r2SCAN+rVV10 run on Ta(NtBu)(NEt2)3 adsorbed on bare C54-TiSi2(001), molecular adsorbate, areal density 0.64 nm⁻² (remark: partly dissociated, with a bond stretched by over 18%; the thin slab distorts; the surface is metastable, as it has a lower form; at best metastable, as a reacted form is lower in r2SCAN+rVV10; a bond of the surface opens) finished: largest Δr(C–H) upon adsorption = -0.018 Å
r2SCAN+rVV10 run on AlMe2Cl adsorbed on the bare Co(0001) surface, molecular adsorbate, areal density 1.19 nm⁻² (remark: partly dissociated, with a bond stretched by over 18%; at best metastable, as a reacted form is lower in r2SCAN+rVV10) finished: largest Δr(C–H) upon adsorption = 0.043 Å
r2SCAN+rVV10 run on RuCpEt(CO)2 adsorbed on bare Mo(110), molecular adsorbate, areal density 0.89 nm⁻² finished: largest Δr(C–H) upon adsorption = 0.084 Å
r2SCAN+rVV10 run on Hf(NEtMe)4 adsorbed on bare monoclinic ZrO2(-111), molecular adsorbate, areal density 0.75 nm⁻² finished: largest Δr(C–H) upon adsorption = 0.015 Å
r2SCAN+rVV10 run on dicobalt hexacarbonyl tert-butylacetylene adsorbed on bare Ru(0001), coverage 0.63 per nm², intact (remark: partly dissociated, with a bond stretched by over 18%) finished: largest Δr(C–H) upon adsorption = 0.107 Å
r2SCAN+rVV10 run on Ta(NtBu)(NEt2)3 adsorbed on bare W(110), coverage 0.67 per nm², intact finished: largest Δr(C–H) upon adsorption = 0.028 Å